At the DFT-HSE06 level, Ti3Mo2(0001) (R-3m) (4.6 Å slab) shows a calculated band gap E_g of 0.00 eV.
According to vdW-DF-C09, BaCaZnAs2(110) (Cmc21) (16.7 Å slab) has a calculated band gap E_g of 0.95 eV.
According to DFT-HSE06, Ta2NbWC4(110) (P4mm) (6.6 Å slab) has a work function φ of 3.67 eV.
According to r2SCAN+D3(BJ)-ATM, the (10-11) surface of Sc6BiO12 (R-3) (11.9 Å film) has a surface energy per unit area of 1.57 J/m^2.
According to DFT-r2SCAN, Zr6GaBi2 (P-62m) has a lattice constant a of 7.711 angstrom and a c-axis length of 3.993 angstrom.
According to DFT-PBEsol, CaY4Rh5 (P4/mmm) has a D(E) averaged from about 0.2 eV below to about 0.2 eV above E_F of 0.442 states/eV per atom.
According to r2SCAN+D3(BJ)-ATM, Cs3H2F(001) (Immm) (13.0 Å slab) has an electron affinity of 0.36 eV.
At the DFT-HSE06 level, InAl4P3Sb2(11-20) (R3m) (8.2 Å slab) shows a surface energy per unit area of 0.61 J/m^2.
According to HSE06+D3, a two-dimensional structure of Ca2SCl2 (R-3m) (3-layer-thick film) has an ionization potential (IP) of 7.81 eV.
According to HSE06+D3(BJ), Zn substituting for In (site 1 of 4) in In4Ga4Se7Te (P1) (1 in 8) (remark: doubtful: it includes the strain energy of another functional's geometry) has a substitution energy of 0.67 eV.
At the DFT-PBEsol level, TaPtZn2 (P4mm) shows a D(E) averaged from about 0.2 eV below to about 0.2 eV above E_F of 0.320 states/eV per atom, an average Fermi velocity of 5.521 10⁵ m/s, a G_H of 76.74 GPa, an isotropic Young's modulus in the Voigt–Reuss–Hill (VRH) scheme of 199.5 GPa, an elastic tensor component C11 of 293.7 GPa and an elastic tensor component C12 of 93.39 GPa.
At the PBEsol+DMFT level, Mn substituting for Mg in MgTb (Pm-3m) (12.5% Mn) shows a long-time d-shell moment in the paramagnet (maximum over sites) of 3.384 μB and a highest instantaneous on-site magnetic moment of the d electrons of 3.559 μB.
At the DFT-r2SCAN level, Pd10Au2In3Bi (Pmmm) shows a mixing energy relative to Pd5AuIn2 and Pd5AuBi2 in the I4/mmm structure of -22.90 meV/atom.
At the DFT-HSE06 level, KAuBr3 (C2/m) (remark: doubtful) shows a directionally averaged hole effective mass (harmonic mean) of 0.574 m₀.
According to DFT-PBEsol, Sr3Ca4Zn(110) (P4/mmm) (8.2 Å slab) has a work function φ of 2.69 eV.
According to DFT-PBEsol, the neutral point defect V_Sn (next to 1 Se and 5 Te) in Sn2Ge4SeTe5 (P1) (simulation box of 24 atoms) has an average outward displacement of the defect's nearest neighbors of -0.079 angstrom and a maximum host-atom displacement of 0.323 angstrom.
At the PET-OMAD-S (machine-learned potential) level, the (10-10) surface of TiRhGe (P63/mmc) (11.2 Å film) shows a surface energy per unit area of 1.95 J/m^2.
At the DFT-HSE06 level, diamond-cubic Ge shows a calculated widest gap in the density of states around E_F of 0.924 eV and a calculated ε(lowest unoccupied) − ε(highest occupied) of 0.924 eV.
At the DFT-HSE06 level, Zr2V3Ir (R-3m) shows a ΔE_f of -0.52 eV atom⁻¹.
According to DFT-PBEsol, Pu4BiSb3 (Pm-3m) has a D(E) averaged from about 0.4 eV below to about 0.4 eV above E_F of 3.650 states/eV per atom, an electron spin polarization in an energy window around E_F of 93.97 %, a maximum zone-centre phonon frequency ω_max of the modelled cell of 137.5 cm^-1, a largest atomic spin magnetic moment of 4.871 μB and a mixing energy relative to PuBi and PuSb in the Fm-3m structure of 4.925 meV/atom.
At the DFT-HSE06 level, the neutral point defect V_Rb (next to 1 Au and 5 Br) in Rb4AuBr3 (Cmmm) (32-atom supercell, referenced to the pure elements) (remark: doubtful: it includes the strain energy of another functional's geometry) shows an E_form of 4.16 eV.
At the MACE-MPA-0 (machine-learned potential) level, BaIrGe (P4/nmm) shows a lowest zone-center optical phonon frequency (negative if imaginary) of 54.64 cm^-1.
At the HSEsol level, a (11-20) film of HgZnS2 (about 8 Å thick (on the ordered crystal's own axes), with Te for the outermost S) shows an electron affinity of 3.70 eV.
According to DFT-r2SCAN, the point defect Bi_Sb in HfPdSb (Pnma) (site fraction 1/8) has a lattice constant a of 6.604 angstrom, a cell length b of 4.446 angstrom, a c-axis length of 7.969 angstrom, a mean dopant-site bond length (CN = 9) of 2.926 angstrom and a change in cell volume per atom of 0.871 %.